Calculated properties

We ran r2SCAN+rVV10 on HfCl4 adsorbed on a full inhibitor layer of bis(dimethylamino)dimethylsilane (bound by SiMe2(NMe2)2 → SiC6H17N2* + ½ H2; 0.7 per nm²) on Co (0001), bare (1.47 nm² supercell) and found that its shortest distance from the molecule's Hf to the surface's Co is 2.39 Å, its shortest distance from the molecule's Cl to the surface's Co is 2.44 Å, its height of the precursor's Hf above the undisturbed layer's top heavy atom is -2.3 Å and its net Bader charge of the adsorbed molecule is -0.55 e.